DFT results

formula; symmetry; case; method; remark; hole mass (harmonic mean over directions) [m_e]
C26H26S2; P-1; at 3 GPa; r2SCAN+D3(BJ); doubtful: two programs disagree under rVV10; 1.233
N; Immm; -; DFT-r2SCAN; doubtful; 5.745
KAuCl₄; C2/c; -; DFT-PBEsol; -; 2.296
Cs₂NaNF₆; Fm3̄m; -; DFT-PBEsol; doubtful; 6.984
C10H6Cl2N2S2; P-1; -; r2SCAN+D3(BJ); doubtful; 5.935
Mg₂ZnS₂Se; Cmc2₁; -; DFT-r2SCAN; -; 0.663
ordered LiIn₀.₅Al₀.₅S₀.₅Se₁.₅; P1; -; DFT-r2SCAN; -; 0.702
Cd₇BeS₆Se₂; P3m1; -; TASK; -; 0.559
CSe2; Cmce; at 3 GPa; mBEEF; -; 0.513
montroydite (HgO); Pnma; -2.4% biaxial strain in the (010) plane, other dimensions held; HSE06+D3; doubtful; 1.179
NaBa4Ta3O12; Im-3m; +3% shear strain between [110] and [001]; DFT-r2SCAN; doubtful: the result may have an error that comes from the set-up or the analysis; 1.116
C7H10O5; P1; -; rVV10; doubtful; 5.200